Simulation summary

[HSE06 (partly with r²SCAN force constants) + T-matrix and Boltzmann transport] 3C-SiC in F-43m, #216, K_C defect, q = +3, no scattering by free electrons or holes (remark: the same calculation in r2SCAN missed its lab check on dopants that give free carriers; the defect's scattering is probably a little low; may not be converged in the phonon mesh; from a small supercell, whose images affect the defect strongly): κ_ph (T = 300 K, n_def = 1 × 10¹⁷ cm⁻³) = 539 W m-1 K-1, 300 K lattice thermal conductivity at a defect density of 1E18 cm-3 = 522 W m-1 K-1, lattice heat conductivity for 1 × 10¹⁹ defects per cubic centimeter at room temperature = 423 W m-1 K-1, 300 K lattice thermal conductivity at a defect density of 1E20 cm-3 = 208 W m-1 K-1